Task: estimate the r²SCAN result for monoclinic Bi₂TeO₆ (P2₁/c).
Answer: hole effective mass along [010] 7.0 m0, hole eff. mass (13° from a) 8.1 m0 and hole effective mass m_h* at 13° from the (001) normal 10 m0

Task: estimate the r²SCAN result for monoclinic Pd₄AuSn (C2/m) (remark: metallic, and in good metals electrons carry most of the heat).
Answer: Pugh's ductility index (B/G) 3.99, longitudinal wave speed c_L 4.16 km/s, transverse elastic wave velocity v_t 1.80 km/s, mean acoustic wave velocity 2.04 km/s, Θ_D 240 K and minimum lattice thermal conductivity κ_min 0.68 W m⁻¹ K⁻¹

Task: estimate the r²SCAN result for BaAu4Si (Cmcm).
Answer: computed band gap with SOC 0.00 eV

Q: What does r²SCAN give for Ag5Ga2 (C2/c)?
A: The g(E_F) is 0.26 per eV per atom.